First-principles data

When ordered ZnTe0.25Se0.75 in I-42m, No. 121 is calculated with G0W0@r2SCAN (with r2SCAN's spin-orbit coupling added), the theoretical spin-orbit-corrected G0W0 minimum direct gap is 2.38 eV and the theoretical energy difference between the lowest direct and fundamental quasiparticle gaps (G₀W₀ including spin–orbit coupling) is 0.00 eV.

When CoGa6Sn2 in P-62m is calculated with r²SCAN, the total magnetic moment per atom is 0.00 μB/atom.

When As3Ge3K in Pnma, No. 62 is calculated with HSE, the theoretical lowest direct bandgap is 1.57 eV and the bandgap calculated with spin–orbit coupling (SOC) is 1.51 eV.

When Ge5Mg9 in P6_3/m, No. 176 is calculated with r²SCAN, the total magnetic moment per atom is 0.00 μB/atom.

We ran PBEsol+U+V (U and V by linear response) on calcite-type BO3V in R-3c, No. 167 (element: V) and found that its largest atomic magnetic moment from PBEsol+U+V is 1.61 μB.

When As3Ca2Pt7Ti in I-4m2, No. 119 is calculated with r²SCAN, the volume per atom is 18.1 A^3/atom.

When PbSe3 in P2_1/m, No. 11 (spin-restricted) is calculated with rev-vdW-DF2, the ρ is 6.30 g/cm3.

When Ba9Ca17O27Zn in P3m1, No. 156 is calculated with r2SCAN0, the ΔHf is -2.89 eV per atom.

When dilute-limit Pd incorporation in ordered TiGe0.5Si1.5 in C222_1, No. 20 is calculated with r²SCAN, the enthalpy of solution of Pd is 0.09 eV, the enthalpy of dissolution per Pd atom at saturation is 1.10 eV and the Pd impurity relaxation volume Ω_rel is -0.2 Å³.

When AgCuHgSe4Sn in I-4, No. 82 is calculated with r²SCAN, the ρ is 6.35 g/cm3, the energy relative to competing phases is 10 meV atom⁻¹ and the E_coh is 2.88 eV per atom.

When Ni15Si24Ta in P3m1, No. 156 is calculated with r²SCAN, the ΔHf is -0.32 eV per atom.

We ran r2SCAN+rVV10 on GdBr2Cl in C2/m and found that its bulk modulus B is 11 GPa.

When NaPt2Se3 in P6_3mc, No. 186 is calculated with r2SCAN+rVV10, the volume per atom is 22.2 A^3/atom.

We ran the study of a defect (r2SCAN, against HSE06's band edges) on interstitial B in BaSn3O4 in P-62c and found that its defect formation energy E_f (EF at midgap, most favorable chemical potentials) is 3.59 eV and its interstitial E_f at EF = Eg/2 (elemental chemical potential) is 0.90 eV.

When ordered ZnSe0.75S0.25 in R3m, No. 160 (anion: S) is calculated with the DFT code's r2SCAN, the hydrolysis energy (forming H2S) is 0.40 eV per H₂O.

We ran r²SCAN on B2 ZnZr(2 1 0) and found that its work function φ is 3.91 eV.